Simulation summary

Mo2 Nb1 W1 (space group Imm2, #44) by RPBE -> E_f -0.08 eV/atom
Cu2AlB2 (space group Cmmm) by SevenNet-l3i5 (machine-learned potential) -> E_f 0.10 eV/atom
As1 Hf1 I1 (space group P3m1, #156) by WC (remark: doubtful: it includes the strain energy of another functional's geometry) -> E_f -0.79 eV/atom
Nb1 P2 Ta1 (space group Imm2, #44) by r2SCAN (remark: doubtful: it includes the strain energy of another functional's geometry) -> E_f -1.07 eV/atom
Al1 In3 N4 (space group Cm, #8) by revPBE -> E_f -0.07 eV/atom
AlB4N3As2 (space group Cm) by PET-OMAD-S+D3(BJ) (machine-learned potential) -> E_f -0.31 eV/atom
Al5 As2 In1 N4 (space group Cm, #8) by PET-OMat-S (machine-learned potential) -> E_f -0.56 eV/atom
O6 Pd1 Sr2 W1 (space group Fm-3m, #225) by r2SCAN -> E_f -2.33 eV/atom
Cu5 Nb1 (space group R-3c, #167) by LDA -> E_f 0.16 eV/atom
Ga1 O6 Sb1 Sr2 (space group P4/mcc, #124) by vdW-DF-cx (remark: doubtful: it includes the strain energy of another functional's geometry) -> E_f -2.37 eV/atom
Al2 Bi3 Ga1 (space group P3m1, #156) by PET-MAD-S 1.6 (machine-learned potential) -> E_f -0.01 eV/atom
Cr3FeAs4 (space group P2/m) by r2SCAN (remark: doubtful: it includes the strain energy of another functional's geometry) -> E_f -0.24 eV/atom
Mo1 Ru1 (space group R-3m, #166) by SCAN (remark: doubtful: it includes the strain energy of another functional's geometry) -> E_f 0.19 eV/atom
RuNiSi2 (space group P21) by RPBE (remark: doubtful: it includes the strain energy of another functional's geometry) -> E_f -0.55 eV/atom
Sc5Al2N7 (space group C2/m) by SevenNet-l3i5 (machine-learned potential) -> E_f -1.68 eV/atom
C1 Ge1 Si2 (space group P3m1, #156) by revTPSS (remark: doubtful: it includes the strain energy of another functional's geometry) -> E_f 0.32 eV/atom
Nb1 O6 Ru1 Sr2 (space group I4/m, #87) by PBE -> E_f -2.43 eV/atom
Cd1 O4 Sn2 Zn1 (space group P4mm, #99) by AM05 (remark: doubtful: it includes the strain energy of another functional's geometry) -> E_f -1.10 eV/atom
Ga3 Hf3 Mo2 (space group P6₃/mcm, #193) by LDA -> E_f -0.47 eV/atom
Ag2 Ge2 Sr1 (space group I4/mmm, #139) by SevenNet-l3i5 (machine-learned potential) -> E_f -0.35 eV/atom
Li2 Nb1 O6 Ta1 (space group P4/m, #83) by PW91 (remark: doubtful: it includes the strain energy of another functional's geometry) -> E_f -2.61 eV/atom
Ga1 N6 Sc5 (space group P-3m1, #164) by LDA -> E_f -2.02 eV/atom
YGaInN3 (space group P3m1) by PBEsol -> E_f -0.53 eV/atom
HfTi3Se8 (space group P-43m) by PET-OMAD-S (machine-learned potential) -> E_f -0.82 eV/atom
H2TaNbO6 (space group R32) by SevenNet-0 (machine-learned potential) -> E_f -1.95 eV/atom
Li₈PbO₆ (octalithium plumbate) (space group R-3, #148) by SevenNet-l3i5+D3(BJ) (machine-learned potential) -> E_f -1.82 eV/atom
As1 P1 Sn1 Zn1 (space group I2₁2₁2₁, #24) by PBE (remark: doubtful: it includes the strain energy of another functional's geometry) -> E_f -0.19 eV/atom
MnI2 (space group C2/m) by rev-vdW-DF2 -> E_f -0.68 eV/atom; vs expt.: MnI2 (P-3m1): formation enthalpy = -59 kcal/mol (298 K)
W2MoReTe8 (space group Pm) by LDA -> E_f -0.04 eV/atom
LaLuAl2O6 (space group P4/nbm) by PBEsol -> E_f -3.33 eV/atom
Hg6 Mo1 (space group Fm-3m, #225) by BLYP (remark: doubtful: it includes the strain energy of another functional's geometry) -> E_f 0.22 eV/atom
Hf1 O4 S2 Sr2 Zr1 (space group I4/m, #87) by LDA -> E_f -3.04 eV/atom